- sodium interstitial close to the SiO₂/Si₃N₄ interface, distance to interface 2 = 4.4 Å, in a-Si₃N₄, CN(N) = 4 at q = +1, CN(N) = 4 at q = -1: HSE06 (remark: one site in one model; a metastable level; this method missed its lab check; includes rebonding) Franck–Condon (vertical) transition level from charge 0 to -1, above Ev of a-Si₃N₄ 4.18 eV, lattice relaxation energy following the vertical 0 → -1 transition 2.56 eV, total mass-weighted displacement, 0/-1 5.7 amu^½ Å